Simulation summary

Calculations on Co₃Ni₂ZnSi₉ [C2/m] (near pair) with DFT-r2SCAN yield a shortest Zn–Zn distance of 2.665 angstrom.